Computed values

formula & method & remark & electron injection barrier [eV] & hole injection barrier [eV] \\
\hline
platinum (110) (Fm$\bar{3}$m)/boron arsenide (110) (F$\bar{4}$3m) & r2SCAN+rVV10 with HSE06 band edges & this method failed a lab check: a barrier's change between two metals on one substrate & 1.25 & 0.506 \\
film of calcium monosilicide on zinc sulfide (001) & r2SCAN with HSE06 band edges & this method failed a lab check: a barrier's change between two contacts on one III–V crystal; this method failed a lab check: a barrier's change between two nitrides or other such compounds on Si or Ge & 0.756 & 2.60 \\
titanium carbide (100) (Fm$\bar{3}$m)/6H silicon carbide (10$\bar{1}$0) & r2SCAN+rVV10 with HSE06 band edges & this method failed a lab check: a barrier's change between two metals on one substrate & 1.06 & 1.86 \\
calcium (110) (Fm$\bar{3}$m)/Ca$_{3}$SiO (100) (Pnma) & r2SCAN+rVV10 with HSE06 band edges & this method failed a lab check: a barrier's change between two metals on one substrate & 0.238 & 0.315 \\